First-principles data

Task: estimate the PBEsol result for Hᵢ in ThOs₂Si₂ (I4/mmm).
Answer: Eb of one added H atom 0.05 eV, ΔV_rel(H_i) 2.4 Å3 and ΔM_tot of the cell on adding one H atom 0.00 μ_B

Task: estimate the r2SCAN result for interstitial H in Hf2CoGa8 (P4/mmm).
Answer: Eb of one added H atom -0.89 eV, ΔV_rel(H_i) 2.7 Å3 and ΔM_tot of the cell on adding one H atom 0.00 μ_B

Task: estimate the r2SCAN result for Hᵢ in Gd₃Y₂Pt₂Pb (I4̄2m).
Answer: Eb of one added H atom 1.21 eV, ΔV_rel(H_i) -1.7 Å3 and ΔM_tot of the cell on adding one H atom -1.51 μ_B

Q: What does r2SCAN give for Hᵢ in Lu₅Pt₂Sn (I4/mcm)?
A: The Eb of one added H atom is 1.16 eV, the ΔV_rel(H_i) is 0.0 Å3 and the ΔM_tot of the cell on adding one H atom is 0.00 μ_B.

Task: estimate the r2SCAN result for Hᵢ in Ni₃Ga₂Al (Cmcm).
Answer: Eb of one added H atom -0.85 eV, ΔV_rel(H_i) 3.7 Å3 and ΔM_tot of the cell on adding one H atom 0.00 μ_B

Task: estimate the r2SCAN result for Hᵢ in LaErAl₄ (R3̄m) (remark: 4f moments left out).
Answer: Eb of one added H atom -0.15 eV, ΔV_rel(H_i) 3.2 Å3 and ΔM_tot of the cell on adding one H atom 0.00 μ_B

Task: estimate the r2SCAN result for Hᵢ in uranium tetraaluminide (UAl₄) (I4/mmm).
Answer: Eb of one added H atom -0.18 eV, ΔV_rel(H_i) 1.9 Å3 and ΔM_tot of the cell on adding one H atom 0.12 μ_B

Task: estimate the r2SCAN result for Hᵢ in SrCa₂Pt (Pnma).
Answer: Eb of one added H atom 0.84 eV, ΔV_rel(H_i) -3.4 Å3 and ΔM_tot of the cell on adding one H atom 0.00 μ_B

Q: What does r2SCAN give for Hᵢ in Pd₃Tl (R3̄m)?
A: The Eb of one added H atom is 0.52 eV, the ΔV_rel(H_i) is 2.2 Å3 and the ΔM_tot of the cell on adding one H atom is 0.00 μ_B.

Task: estimate the PBEsol result for Hᵢ in BaPd₅ (P6/mmm).
Answer: Eb of one added H atom 0.44 eV, ΔV_rel(H_i) 3.9 Å3 and ΔM_tot of the cell on adding one H atom 0.00 μ_B

Q: What does r2SCAN give for Hᵢ in NiCuAl₂ (P4/mmm)?
A: The Eb of one added H atom is -0.92 eV, the ΔV_rel(H_i) is 3.3 Å3 and the ΔM_tot of the cell on adding one H atom is 0.00 μ_B.

Task: estimate the r2SCAN result for Hᵢ in ZrTa₃C₄ (Pm3̄m).
Answer: Eb of one added H atom -1.85 eV, ΔV_rel(H_i) 3.5 Å3 and ΔM_tot of the cell on adding one H atom 0.00 μ_B

Q: What does r2SCAN give for interstitial H in Nd3CuAl5 (P2/m) (remark: 4f moments left out)?
A: The Eb of one added H atom is 0.64 eV, the ΔV_rel(H_i) is -4.5 Å3 and the ΔM_tot of the cell on adding one H atom is 0.00 μ_B.

Q: What does r2SCAN give for Hᵢ in TiTaMoB₆ (R3m)?
A: The Eb of one added H atom is -2.31 eV, the ΔV_rel(H_i) is 3.5 Å3 and the ΔM_tot of the cell on adding one H atom is 0.00 μ_B.

Task: estimate the r2SCAN result for Hᵢ in Os₄AlSi₃ (I4/mmm).
Answer: Eb of one added H atom -1.20 eV, ΔV_rel(H_i) 4.4 Å3 and ΔM_tot of the cell on adding one H atom 0.00 μ_B

Q: What does r2SCAN give for Hᵢ in UPt₃ (Pm3̄m)?
A: The Eb of one added H atom is -0.74 eV, the ΔV_rel(H_i) is 5.6 Å3 and the ΔM_tot of the cell on adding one H atom is 0.58 μ_B.